Calculations on monoclinic Fr3GeS3 in #12 with r²SCAN+rVV10 yield a mean Fr Bader volume of 42.8 Å³, a mean Ge Bader volume of 15.5 Å³ and a mean S Bader volume of 36.0 Å³.

With r²SCAN+rVV10, we obtain for monoclinic Cs3Sr2PaS6 in #12 a mean Cs Bader volume of 37.3 Å³, a mean Sr Bader volume of 19.3 Å³, a mean Pa Bader volume of 18.9 Å³ and a mean S Bader volume of 34.6 Å³.

With r²SCAN, we obtain for rhombohedral Sr2PdAl3 in #166 a mean Sr Bader volume of 18.9 Å³, a mean Pd Bader volume of 28.4 Å³ and a mean Al Bader volume of 22.6 Å³.

Calculations on orthorhombic Rb2TaI2Br4 in #69 with r²SCAN+rVV10 yield a mean Rb Bader volume of 29.6 Å³, a mean Ta Bader volume of 14.1 Å³, a mean I Bader volume of 46.2 Å³ and a mean Br Bader volume of 37.8 Å³.

With r²SCAN+rVV10, we obtain for trigonal Ba2PtBi6 in #164 a mean Ba Bader volume of 28.0 Å³, a mean Pt Bader volume of 25.0 Å³ and a mean Bi Bader volume of 34.4 Å³.

Calculations on monoclinic SrCa8Ag2 in #12 with r²SCAN yield a mean Sr Bader volume of 35.3 Å³, a mean Ca Bader volume of 32.6 Å³ and a mean Ag Bader volume of 64.2 Å³.

With r²SCAN, we obtain for orthorhombic Ti2Ni3Pd3 in #47 a mean Ti Bader volume of 9.2 Å³, a mean Ni Bader volume of 12.6 Å³ and a mean Pd Bader volume of 16.3 Å³.

With r²SCAN+U, we obtain for CsNiPO4·6H2O in F-43m a mean Cs Bader volume of 40.4 Å³, a mean Ni Bader volume of 8.8 Å³, a mean H Bader volume of 1.5 Å³, a mean P Bader volume of 2.8 Å³ and a mean O Bader volume of 17.1 Å³.